{"formula": "ordered Hg0.5Zn0.5S", "sg": "P3m1", "xc": "Stillinger-Weber (force field)", "arithmetic mean of the Voigt and Reuss shear moduli [GPa]": 28.11, "E_Hill [GPa]": 76.04, "C11 [GPa]": 129.8, "C12 [GPa]": 67.04, "C13 [GPa]": 63.05, "C33 [GPa]": 128.6}
{"formula": "Au2Bi", "sg": "Fd-3m", "xc": "PET-OMat-S (machine-learned potential)", "arithmetic mean of the Voigt and Reuss shear moduli [GPa]": 26.88, "E_Hill [GPa]": 74.22, "C11 [GPa]": 134.9, "C12 [GPa]": 88.09, "C44 [GPa]": 29.46}